Na$_3$Sr$_2$GaAs$_2$Te$_2$ (Ibam) was studied in r²SCAN+rVV10, where its magnetization M equals 0.0 μB/atom.
celestine (SrSO$_4$) (Pnma) (carriers: electrons) was studied in HSE, where its HSE06 electron effective mass along the lightest direction equals 0.47 m_0, its largest principal electron effective mass (HSE06) equals 0.51 m_0, its assured conduction-band density of states effective mass at the HSE06 level equals 0.48 m_0, its HSE06 Fermi surface complexity factor for electrons equals 1, its assured n-type complexity factor calculated with the HSE06 hybrid functional equals 1 and its minimum vertical separation between the two lowest conduction bands near the CBM (HSE06) equals 0.98 eV.
Within HSE, Li2CaLuMgAlN4 (P21/c) is found to have a calculated bandgap energy of 2.8 eV.
Within r²SCAN+DMFT at 600 K with a fixed double counting, MnFeB$_2$ (Pmc2$_1$) (double counting: fixed, kelvin: 600) is found to have a share of the density of states projected onto magnetic ions at the poorer gap edge in dynamical mean-field theory (0 if there is no gap or a wide band sets it) of 0.00 %.
Within HSE, Ba$_6$Cu$_4$Sc$_3$InO$_{10}$Se$_4$ (Amm2) is found to have a calculated bandgap energy of 2.6 eV.
tavorite Fe(SO$_4$)F (C2/c) was studied in HSE, where its calculated direct band gap equals 3.85 eV, its density equals 3.34 g/cm3 and its E$_{hull}$ (compound itself excluded from the hull) equals 3 meV atom⁻¹.
Within r²SCAN, NiIr$_3$Zn$_4$ (Im-3m) is found to have a magnetization M of 0.1 μB/atom.
Zr6Au3C4 (P63/mmc) was studied in r²SCAN, where its bulk modulus K equals 166 GPa.
Within HSE, Be$_2$GeSiAs$_4$ (Pc) is found to have an average volume per atom of 19 Å³/atom.
Ni$_8$O$_7$ (Pmmm) was studied in r²SCAN, where its average volume per atom equals 9 Å³/atom.
Within r²SCAN, RbKHfO$_2$(O$_2$) (C2/c) is found to have a density of 5.06 g/cm3, an E$_{hull}$ (compound itself excluded from the hull) of 50 meV atom⁻¹ and an atomisation energy per atom of 5.09 eV atom⁻¹.
Ba2CuUO6 (I4/m) was studied in HSE, where its calculated bandgap energy equals 3.2 eV.
Y$_2$Tc$_2$O$_7$ (Fd-3m) (ion: Cu, by: interstitial, directions: 1) was studied in a search for hops corrected in HSE06 (with a learned potential, which alone relaxed some or all structures) (remark: here with no correction for the supercell's size), where its HSE06-calculated migration energy E$_m$ of Cu_i along the easiest route equals 1.55 eV.
Within r²SCAN, NiGe(201) (P2$_1$3) (no spin) (remark: perhaps lowered by a distortion) is found to have a surface formation energy of 0.6 J/m2.
Within r²SCANh, Lu$_{11}$CuTa$_4$O$_{28}$ (P1) is found to have an average volume per atom of 12 Å³/atom.
Within r²SCAN, Zr2CO (P63/mmc) is found to have an average volume per atom of 13 Å³/atom.
Within HSE, Na$_2$S·5H$_2$O (Cmcm) is found to have a calculated bandgap energy of 4.6 eV.
CaSnS2 (P21/m) was studied in HSE06+D3, where its magnetization M equals 0.0 μB/atom.
Within r²SCAN, MoN(001) (Pnma) (slab: large) is found to have a DFT-r2SCAN CO adsorption energy of -1.26 eV.
Sc$_5$Hg$_2$B$_8$(001) (Immm) was studied in r²SCAN, where its r²SCAN ΔE$_{ads}$(O) equals -0.57 eV.
Within QSGW with the vertex, KB$_3$CN$_2$ (Amm2) is found to have a bandgap E$_g$ (QSGW + vertex) of 2.15 eV and a vertex-corrected QSGW direct band gap of 2.15 eV.
Within r²SCAN+rVV10, NaSr$_4$GaAs$_2$Te$_3$ (C2/c) is found to have a formation energy per atom of -1.5 eV atom⁻¹.
Cs$_6$Cu$_3$FeTa$_2$Se$_4$S$_8$ (Fddd) was studied in r²SCAN, where its bulk modulus K equals 18 GPa.
Within r²SCAN, the (111) surface of ThCu4Cd (F-43m) is found to have a surface formation energy of 1.5 J/m2.